DFT results

BaPtBi (#194) by DFT (PBEsol) → average DOS within approximately ±0.4 eV of the Fermi level 0.760 states/eV per atom
Sc6SeS5 (#12) by r²SCAN+D3(BJ) → average DOS within approximately ±0.4 eV of the Fermi level 0.493 states/eV per atom
La3Sb (#221) by hybrid DFT (HSE06) → average DOS within approximately ±0.4 eV of the Fermi level 0.959 states/eV per atom
Ni3Bi2Se2 (#12), Al_{Ni} center (site 1 of 3), sublattice concentration 1/12 by DFT (r2SCAN) → average DOS within approximately ±0.4 eV of the Fermi level 0.372 states/eV per atom
Ir2PtCuAl8 (#89), Pt_{Ir}× center (next to 8 Al and 2 Cu), 24 atoms per supercell by DFT (PBEsol) → average DOS within approximately ±0.4 eV of the Fermi level 0.421 states/eV per atom
HfIr3B4 (#176), B_{Ir}× center, 32 atoms per supercell by hybrid DFT (HSE06) → average DOS within approximately ±0.4 eV of the Fermi level 0.172 states/eV per atom
Mg6IrPd2 (#164), V_{Mg}× center (next to 1 Ir, 3 Mg and 3 Pd), 36 atoms per supercell by hybrid DFT (HSE06) → average DOS within approximately ±0.4 eV of the Fermi level 0.339 states/eV per atom
HfTa3C4 (#139), V_{C}× center (next to 1 Hf and 5 Ta), 32 atoms per supercell by HSEsol → average DOS within approximately ±0.4 eV of the Fermi level 0.255 states/eV per atom